Calculated properties

| Compound | System | Functional | Remark | Result |
|---|---|---|---|---|
| Cl-terminated Si(001)-(2×1) under −3.0% in-plane strain | reaction GeH4(g) + Cl* → H* + GeH3Cl(g) (exchange with a surface group; the two bonds swap partners) at a surface Si atom, surface cell area 2.22 nm² | HSE06-D3(BJ)//r²SCAN+rVV10 | not checked against measurements | Ea (relative to the adsorbed state) 1.71 eV; apparent barrier referenced to separated reactants 1.52 eV; energy barrier of the reverse surface reaction, from adsorbed products 1.14 eV |
| α-cristobalite SiO2(101) terminated by 4.9 non-geminal single silanol groups per nm² | reaction B-O-H* + Hf(NMe2)4 → B-O-Hf(NMe2)3* + HNMe2 (next cycle's ligand exchange; following O-H* + BCl3 → O-BCl2* + HCl and then O-BCl2* + H2O → O-BCl(OH)* + HCl and then O-BCl(OH)* + H2O → O-B(OH)2* + HCl; the grafted B is bonded to one O of the surface), surface cell area 1.63 nm² | ωB97M-V//r²SCAN+rVV10 | r2SCAN+rVV10 missed its lab check on barriers; a lower path may exist | Ea (relative to the adsorbed state) 0.66 eV; apparent barrier referenced to separated reactants -1.39 eV; energy barrier of the reverse surface reaction, from adsorbed products 1.42 eV; energetic span of the reaction path, desorption included (largest rise from any state to a later one) 1.61 eV |